Computed values

Within r2SCAN, YAgSeS in R-3m is found to have a field gradient Vzz (Ag) of -1.60 ×10²¹ V/m², a field gradient's asymmetry (Ag) of 0.00, a field gradient Vzz (Y) of 4.43 ×10²¹ V/m², a field gradient's asymmetry (Y) of 0.00, a field gradient Vzz (Se) of 3.29 ×10²¹ V/m² and a field gradient's asymmetry (Se) of 0.00.
Na₃NdAc₂Te₆ in C2/m, monoclinic was studied in r2SCAN+rVV10 shifted to the HSE06 gap (remark: 4f levels left out), where its theoretical onset above band gap equals 0.69 eV, its onset of direct absorption at 10 per μm equals 2.85 eV, its direct absorption at 589 nm equals 0.00 per μm and its efficiency of an ideal solar cell 0.5 μm thick by direct absorption equals 7.6 %.
Within r2SCAN, LiPbAuSe₂ in P2/c, monoclinic is found to have a r2SCAN gap without the coupling of 0.73 eV.
LiBiMnF₆ in P3̄1c, trigonal was studied in r2SCAN+U, where its distance to the next valence band of its spin equals 0.11 eV.
ScHTe in P6̄m2, hexagonal was studied in r2SCAN, where its gap slope with pressure equals -10.3 meV/GPa, its theoretical gap slope with log volume equals 0.83 eV, its theoretical least direct gap slope with log volume equals 0.46 eV and its hydrostatic bulk modulus equals 80.4 GPa.
Within r2SCAN, LiRa₃IrO₆ in C2/c, monoclinic is found to have a hole mass (at 17° from [101]) of 11 m_e, a hole mass (at 2° from [10−1]) of 24 m_e and a hole mass (along b) of 27 m_e.
Within r2SCAN, NaNbAs₂O₇ in P1, triclinic is found to have a volume of 13.8 Å³ per atom.
AlNpO₃ in R3̄c, rhombohedral was studied in r2SCAN+U, where its nearest neighbours (Al–O) equals 1.89 Å and its nearest neighbours (Np–O) equals 2.51 Å.
Within r2SCAN+rVV10, ZnAl2Br8 in C2/m is found to have a hole mass (along b) of 1.4 m_e, a hole mass (at 3° from c) of 4.9 m_e and a hole mass (at 3° from the normal to the bc plane) of 14 m_e.
diiodine pentoxide in P2₁/c, monoclinic was studied in r2SCAN, where its electron effective mass equals 0.93 electron masses.
YMg₂Ga₂ in I4/mmm, tetragonal was studied in r2SCAN, where its shear modulus equals 46.0 GPa, its Young's modulus equals 111 GPa, its Poisson ratio equals 0.21, its density equals 4.35 g/cm³, its hydrostatic bulk modulus equals 63.3 GPa and its universal anisotropy index equals 0.12.
Sc₅IrCu₄ in P4/mmm, tetragonal was studied in r2SCAN, where its states at the Fermi level per eV per atom of its element (Sc 3d) equals 0.67, its states at the Fermi level per eV per atom of its element (Ir 5d) equals 0.24 and its states at the Fermi level per eV per atom of its element (Cu 3d) equals 0.11.
Ba₂Pd₆ZnGa in C2/m, monoclinic was studied in r2SCAN, where its colour CIELAB (L*) equals 77, its colour CIELAB (a*) equals -2, its colour CIELAB (b*) equals -1 and its colour CIELAB (C*) equals 2.
SrLa₃Ni in Pm3̄m, cubic was studied in r2SCAN, where its nearest neighbours (La–Ni) equals 2.86 Å and its nearest neighbours (Sr–La) equals 4.04 Å.
SrScZn2 in P4/mmm was studied in r2SCAN, where its mean Bader basin volume (Sr) equals 20.9 Å³, its mean Bader basin volume (Sc) equals 13.1 Å³ and its mean Bader basin volume (Zn) equals 29.1 Å³.
Ca8PdAu2 in C2/m was studied in r2SCAN, where its colour CIELAB (L*) equals 83, its colour CIELAB (a*) equals -4, its colour CIELAB (b*) equals 11 and its colour CIELAB (C*) equals 12.